Computed values

Formula	Space group	Method	Remark	ΔE_mix vs. P6/mmm AlB2 and P6/mmm TaB2 [meV per atom]
rhombohedral AlB6Ta2	R-3m	PBE	doubtful: the cell and its end members may not have kept one structure	-3.650